LiCuNb2Se6 (lithium copper niobium selenide) in R3, rhombohedral
functional: DFT-LDA
remark: doubtful: it includes the strain energy of another functional's geometry
mixing energy relative to CuNbSe3 and LiNbSe3 in the R-3 structure: 7.374 meV atom⁻¹